We ran r²SCAN+rVV10 on MoO2Cl2 adsorbed on a free monolayer of WSe2 (coverage 0.66 per nm², intact) and found that its shortest nonbonded distance from adsorbate Mo to surface Se is 3.72 Å, its largest change in Mo-O bond length on adsorption is 0.005 Å and its largest change in Mo-Cl bond length on adsorption is 0.003 Å.